DFT results

At the DFT-LDA level, CuV2O4 [Fd-3m] (remark: not the ground state) shows a density of states within about 0.4 eV of the Fermi level of 0.804 states/eV per atom, a spin polarisation near the Fermi level of 69.82 % and a largest spin moment on one atom of 1.478 μB.
At the LAK level, VZr2S3Se3 [P3m1] shows a density of states within about 0.2 eV of the Fermi level of 0.195 states/eV per atom, a spin polarisation near the Fermi level of 77.29 % and a largest spin moment on one atom of 1.465 μB.
According to PET-OMAD-S (machine-learned potential), La3Al [Pm-3m] has a bulk modulus of 41 GPa.
According to SevenNet-l3i5 (machine-learned potential), K2HfTeO6 [Fm-3m] (-2.4% uniaxial strain along [001]) has a volume of 13.0 Å³ per atom.
At the HSEsol level, ReCrB2 [Amm2] shows a calculated band gap of 0.00 eV.
According to HSE06 hybrid DFT, CsH2PO3S [Cm] has an energy of formation of -1.62 eV per atom.
According to MACE-MPA-0 (machine-learned potential), Au2AgGa [R-3m] (remark: without LO-TO splitting) has a top optical phonon of 162 cm⁻¹.
At the DFT (PBEsol) level, CaNi2B2 [C2/c] shows an elastic Debye temperature of 544.6 K.